Simulation summary

Within r2SCAN meta-GGA, Li₃BaMnN₃ [No. 148] is found to have a formation energy of -0.70 eV per atom.
Within r2SCAN meta-GGA, V3GaH3 [Pm-3n] is found to have a formation energy of -0.29 eV per atom.
NaBi₄Cu₃W₈O₃₂ [No. 2] was studied in HSE06 hybrid DFT, where its formation energy equals -1.77 eV per atom.
Within r2SCAN meta-GGA, Sc₅Mo₂ [No. 139] is found to have a formation energy of 0.05 eV per atom.
Ba₃Hf₂O₇ [No. 139] was studied in HSE06 hybrid DFT, where its formation energy equals -3.33 eV per atom.
Ba₃Sn₂ [No. 148] was studied in HSE06 hybrid DFT, where its formation energy equals -0.68 eV per atom.
Sm2RhGe3 [P63/mmc] was studied in r2SCAN meta-GGA, where its formation energy equals -0.94 eV per atom.
Within r2SCAN meta-GGA, Pb₂O₃ [No. 14] is found to have a formation energy of -1.10 eV per atom. When Pb2O3 (P21/c) is measured, the formation enthalpy is -491.7 kJ/mol (298 K).
Na [No. 229] was studied in r2SCAN meta-GGA, where its formation energy equals 0.00 eV per atom.
Within r2SCAN meta-GGA, La₂Pt₄B [No. 11] (without spin polarization) is found to have a formation energy of -1.06 eV per atom.
Within r2SCAN meta-GGA, NiIr2 [I4/mmm] is found to have a formation energy of 0.04 eV per atom.
Ni₁₂CuGe₃ [No. 123] was studied in r2SCAN meta-GGA, where its formation energy equals -0.16 eV per atom.
B1 LaN was studied in r2SCAN+rVV10, where its formation energy equals -1.58 eV per atom. In experiments on it, the formation enthalpy is -72 kcal/mol, or -1.56 eV/atom (NaCl type).
Cu2MgSiSeS3 [Cm] was studied in r2SCAN meta-GGA, where its formation energy equals -0.79 eV per atom.
Within r2SCAN meta-GGA, Ti₁₆Ga₈Ge₁₆Si₈B [No. 25] (without spin polarization) is found to have a formation energy of -0.42 eV per atom.
Hf₆Fe₁₆Si₇ [No. 8] (without spin polarization) was studied in r2SCAN meta-GGA, where its formation energy equals -0.23 eV per atom.